crystal  symmetry  method  mean Bader charge (Ba) [e]  mean Bader charge (Ge) [e]  mean Bader charge (Si) [e]  mean Bader charge (O) [e]
Ba2Ge5O18Si3  P-6  DFT-r2SCAN  1.71  2.56  3.33  -1.46